Simulation summary

With SCAN, we obtain for Al5IrNi3Ru (P4mm, #99) (+3% biaxial (001) strain at constant perpendicular cell length) a calculated bandgap of 0.0 eV.
With rev-vdW-DF2, we obtain for C4H8N3O4As (P1, #1) (under an applied pressure of 1 GPa) (remark: doubtful) a m_e* of 4.49 m₀.
With PBEsol, we obtain for CoHfMnSi2 (I-4m2, #119) a K_0 of 199 GPa.
With r²SCAN+D3(BJ), we obtain for CHN5Te3 (Cc, #9) a volume of 17 Å³/atom.